compound & space group & case & theory & result \\
\hline
CuHg₂AlSe₄ (copper mercury aluminum selenide) & I-4 & copper monovacancy, in the growth regime where the defect forms most readily & r²SCAN+rVV10 with HSE06 band edges & defect formation enthalpy with the Fermi energy at midgap 0.23 eV \\
Y3CuGeS7 & P63 & Cu vacancy & DD-RSH-CAM & (+1/-1) defect level above the top of the valence band 0.66 eV; (+1/-1) defect level below the bottom of the conduction band 2.60 eV \\
Be₄Te₃Se & P-4m2 & lithium replacing beryllium, 2g site at (0, 0.5, 0.61), under growth conditions most favorable to the defect & r²SCAN with HSE06 band edges & formation energy in the 0 charge state with the Fermi level at the valence band maximum 1.15 eV; formation energy in the -1 charge state with the Fermi level at the valence band maximum 1.25 eV \\
double perovskite Mn₂LaBaO₆ & - & (001) facet, outermost layer Mn, subsurface 2 O & DFT (r2SCAN) & work function φ 5.36 eV \\